Calculated properties

[MACE-MPA-0+D3(BJ) (machine-learned potential)] W3MoS8 (Pm), ultrathin sheet, 2 ML: energy of cleavage = 0.50 J m⁻²
[r2SCAN] MgNb2Ir2 (P4/mbm), Ta-for-Nb substitution (Ta_Nb), sublattice concentration 1/12: substitutional energy = -0.06 eV
[LAK] SrCaGe (P4/nmm): electron effective mass m* = 0.37 m₀
[LDA] MnCr2O8, neutral Mn-on-Cr antisite defect (Mn_Cr) in a sheet, supercell size: 33 atoms: total spin moment per cell = 10 μ_B, largest local magnetic moment (spin contribution) = 2.769 μ_B
[r²SCAN+D3(BJ)-ATM] CaZrGeO5 (P-1), Lu-for-Zr substitution (Lu_Zr) (site 2 of 2), sublattice concentration 1/4: total spin moment per cell = 1 μ_B, largest local magnetic moment (spin contribution) = 0.271 μ_B
[PBEsol] ScVFe4 (F-43m), Ta-for-Sc substitution (Ta_Sc), sublattice concentration 1/4 (remark: doubtful): average DOS within approximately ±0.4 eV of the Fermi level = 1.260 states/eV per atom, spin polarization near EF = -15.21 %, total spin moment per cell = 15.21 μ_B, largest local magnetic moment (spin contribution) = 1.494 μ_B
[PBEsol] SrIrIn2Ga2 (Pmma), (001)-oriented surface, 7.3 Å thick film: surface energy per unit area = 0.88 J m⁻²
[PBEsol] HfNb2N (P4/nmm): lowest zone-center optical phonon frequency (negative if imaginary) = 71.15 cm-1